DFT results

Within GGA-PBEsol, a 6-atom Sn cluster on Mo(110), with half a layer of O in threefold hollows (2×1) (lowest form found, unreacted with the surface) (remark: the same calculation in r2SCAN+rVV10 missed its lab check; a larger cell may hold a lower, longer shape; rests on an intact structure that is metastable against reacting with the surface; the program warned about an electronic state) is found to have an E$_{b}$ = (E$_{slab}$ + n E$_{atom}$ − E$_{cluster}$/slab)/n of 3.68 eV.